Calculated properties

## SrRhAl3Si3 in Pmm2, orthorhombic
DFT-r2SCAN results
G: 50 GPa
tensile modulus: 128 GPa

## Pd3SnO8 in P2/m, monoclinic
DFT-r2SCAN results
bulk elastic modulus: 63 GPa

## ZnInSbTe in R3m, rhombohedral
r2SCAN+rVV10 results
calculated bandgap: 0.67 eV

## Ba(BrO3)2·H2O in Cc
r2SCAN+rVV10 results
magnetic moment per atom: 0.00 μ_B/atom

## Mg2SnSiN4 in I-42m, tetragonal
DFT-r2SCAN results
mean atomic volume: 12.1 Å³/atom

## Ni2Cu5Be in P4/mmm
DFT-r2SCAN results
mean atomic volume: 10.6 Å³/atom

## MgZnSb4 in F222, orthorhombic, (010) facet
r2SCAN+rVV10 results
surface energy σ: 0.46 J/m²

## NaCuSi6As6 in P2/m, monoclinic
DFT-r2SCAN results
magnetic moment per atom: 0.00 μ_B/atom